[r2SCAN+rVV10] CaH2Se2 (P-3m1), using the CaH2S2 cell parameters: mean nearest-neighbour distance = 1.743 angstrom, average first-shell bond length around the Se site = 1.460 angstrom
[r2SCAN] Cd2GeO4 (Pbam), on the lattice of Cd2SnO4: mean nearest-neighbour distance = 2.069 angstrom, average of the 6 shortest interatomic distances from the Ge site = 2.001 angstrom
[HSE06] CaPb3Ge2O8 (C2), uniaxial ε_[010] = +1%, ε⊥ = 0: mean nearest-neighbour distance = 1.934 angstrom, shortest Ca nearest-neighbour distance = 2.372 angstrom, d_max from Ca to its first coordination shell = 2.527 angstrom
[HSE06] PbFBr, two-dimensional crystal, using the PbFI cell parameters: mean nearest-neighbour distance = 2.781 angstrom, thickness d from the bottommost to the topmost atom = 5.491 angstrom, average of the 8 shortest interatomic distances from the Br site = 3.343 angstrom
[r2SCAN] Pb2BiSbTe5 (P1), using the Sn2BiSbTe5 cell parameters: mean nearest-neighbour distance = 2.988 angstrom, average of the 6 shortest interatomic distances from the Pb site = 3.206 angstrom
[r2SCAN] Pd3Cd (Pm-3m), using the Pd3In cell parameters: mean nearest-neighbour distance = 2.832 angstrom, average of the 12 shortest interatomic distances from the Cd site = 2.832 angstrom
[r2SCAN] cesium hexafluorovanadate(V) (F-43m): mean nearest-neighbour distance = 1.964 angstrom, average first-shell bond length around the F site = 1.789 angstrom
[r2SCAN] Fe2Pd7 (P-62m), using the Fe2Ni7 cell parameters: mean nearest-neighbour distance = 2.382 angstrom, average first-shell bond length around the Pd site = 2.506 angstrom
[PBEsol] V2FeNi5 (Cmmm), on the lattice of V2FePt5 (remark: doubtful): mean nearest-neighbour distance = 2.692 angstrom, average of the 12 shortest interatomic distances from the Ni site = 2.705 angstrom
[r2SCAN] Ga6PAs5 (Cm), -3% biaxial strain in the (010) plane, other dimensions held: mean nearest-neighbour distance = 2.362 angstrom, shortest P nearest-neighbour distance = 2.321 angstrom, d_max from P to its first coordination shell = 2.338 angstrom
[r2SCAN] Sc4GaN5 (I-4m2), on the lattice of In4GaN5: mean nearest-neighbour distance = 2.114 angstrom, average of the 4 shortest interatomic distances from the Sc site = 2.143 angstrom
[HSE06] RbAuF6 (R-3), +0.5% biaxial strain in the (0001) plane (remark: doubtful: two programs disagree under PBEsol): mean nearest-neighbour distance = 2.048 angstrom
[r2SCAN] SrAg3Ga (I4mm), on the lattice of SrZn3Ga: mean nearest-neighbour distance = 2.637 angstrom, average first-shell bond length around the Ag site = 2.622 angstrom
[HSE06] rock-salt PbTe (Fm-3m), +3.6% shear strain between [110] and [001]: mean nearest-neighbour distance = 3.259 angstrom, shortest Pb nearest-neighbour distance = 3.259 angstrom, d_max from Pb to its first coordination shell = 3.259 angstrom
[r2SCAN] Cr3Co7 (C2/m), using the Cr3Ir7 cell parameters: mean nearest-neighbour distance = 2.643 angstrom, average of the 12 shortest interatomic distances from the Co site = 2.689 angstrom
[HSE06+D3] CH4N2Se (P-42_1m), under biaxial strain of +3% in the (001) plane, other dimensions fixed: mean nearest-neighbour distance = 1.159 angstrom, shortest Se nearest-neighbour distance = 1.861 angstrom, d_max from Se to its first coordination shell = 1.861 angstrom